Calculated properties

crystal & symmetry & theory & remark & energy of mixing from La3Ag2NiSn3 and La3Ag2NiGa3 in the P-62m structure [meV/atom] \\
\hline
La3Ag2NiGa2Sn & #38 & r²SCAN & doubtful & -3.084 \\